Calculated properties

We ran r2SCAN+rVV10 on trigonal Fe$_4$AlGe (P3m1, no. 156) and found that its net magnetic moment μ is 1.54 μB/atom.